a free-standing (-111) slab of monoclinic (P21/c) HfO₂ with 6 cation layers (bare, doped with 1 Nb for Hf and 1 N for O per 44 Å² cell, dopants in the outermost cation layer) was studied in r2SCAN+rVV10 (remark: not checked against measurements), where its solution energy (taking up monoclinic NbON and giving off monoclinic HfO2) equals 0.072 eV per Nb and its change in the vacuum level difference across the slab relative to the undoped slab (surface closer to the dopants minus surface farther away) equals -0.22 eV.